[DFT-PBEsol] cubic Cu [Fm-3m, No. 225], adsorbed atomic N on the (100) surface, unreconstructed, with the step along [011], on the vicinal (9 -1 1) surface with terraces 11.4 Å wide, one N per 7.6 Å of step, with N in the terrace's middle, bonded to 4 Cu of the terrace and 1 Cu beneath the surface (remark: converged only to about 0.04 eV): work function change relative to the clean surface = 0.13 eV